compound	symmetry	theory	density of states within about 0.2 eV of the Fermi level [states/eV per atom]	mean Fermi velocity [10⁵ m/s]
tetragonal MgHg2	I4/mmm, No. 139	DFT-PBE	0.283	10.23